Simulation summary

* SiBO3Cl (Cc), orbitals: B Cl O Si: r2SCAN+rVV10 O p-orbital character of the VBM in the freestanding monolayer 38 %, Si s-projected share of the highest occupied states of the isolated monolayer 0.0 %, Si p-orbital character of the VBM in the freestanding monolayer 0.0 %, B s-projected share of the lowest unoccupied states of the isolated monolayer 17 %, monolayer CBM B(p) fraction 0.0 %, Cl s-projected share of the lowest unoccupied states of the isolated monolayer 1 %